Calculated properties

r2SCAN gives neutral antisite Nb on the Sn sublattice in cubic K₂NbSnO₆ in Fm-3m, cubic (40-atom cell) an avg. 1NN radial relaxation around the defect (+ outward, − inward) of -0.059 Å and a maximum host-atom displacement of 0.059 Å.
DD-RSH-CAM predicts that monoclinic Ga₂Al₃BAs₆ in Pm, monoclinic has a calculated largest gap near E_F of 1.214 eV and a calculated E_LUMO − E_HOMO of 1.214 eV.
r2SCAN gives orthorhombic Co₅Al₃ in Cmmm, orthorhombic an electronic DOS in a window of about ±0.4 eV centered on the Fermi energy of 0.465 states/eV per atom, a spin polarisation in the vicinity of the Fermi level of -16.01 % and a largest local magnetic moment (spin contribution) of 2.136 μB.
r2SCAN gives As on the P site in tetragonal LiZnPO₄ (lithium zinc phosphate) in I-4, tetragonal (1 in 5) (remark: doubtful: two programs disagree under PBEsol) an energy of substitution of 4.25 eV.